{"compound": "W₂CoSi", "space_group": "F4̄3m, no. 216", "method": "PET-OMat-S (machine-learned potential)", "volume [Å³ per atom]": 14}
{"compound": "InB₃As₄", "space_group": "R3m, no. 160", "system": "under 3 GPa pressure", "method": "PBE", "volume [Å³ per atom]": 17}
{"compound": "Ba₃ZrTi₂O₉", "space_group": "Cmm2, no. 35", "method": "PET-OMat-S (machine-learned potential)", "volume [Å³ per atom]": 14}
{"compound": "Ni₄AgCuSn₂", "space_group": "R3̄m, no. 166", "system": "(0001) in-plane biaxial strain of -0.8%", "method": "PET-OMat-S (machine-learned potential)", "volume [Å³ per atom]": 14}